DFT results

compound  theory  remark  frozen-ion inverse interfacial capacitance [m²/F]  EOT adder in the frozen-ion approximation [angstrom]
Fm-3m Cu(100) with a Fd-3m MgAl2O4(100) overlayer  r2SCAN+rVV10  an idealized interface; this method failed its lab check  0.4  0.1
Pm-3m SrTiO3(100) on P-6m2 WN(10-10)  r2SCAN+rVV10  carriers leaked into the film; an idealized interface; this method failed its lab check  2.1  0.7
Fm-3m VN(100) with a Pnma LaYO3(100) overlayer  r2SCAN+rVV10  an idealized interface; this method failed its lab check  0.7  0.2
monolayer MoS2 with a P42/mnm MgF2(100) overlayer  r2SCAN+rVV10  an idealized interface; this method failed its lab check  16.2  5.6
Fm-3m Cu(110) with a Pmc21 ScAlN2(110) overlayer  r2SCAN+rVV10  an idealized interface; this method failed its lab check  -0.2  -0.1
Fm-3m Ni(111) with an I41/amd HfSiO4(101) overlayer  r2SCAN+rVV10  an idealized interface; this method failed its lab check  0.5  0.2
Fm-3m Rh(111) with a P-3m1 Mg(OH)2(0001) overlayer  r2SCAN+rVV10  an idealized interface; this method failed its lab check  0.0  0.0
Im-3m Fe(100) with a Pnma SrZrO3(010) overlayer  r2SCAN+rVV10  an idealized interface; this method failed its lab check  -3.0  -1.0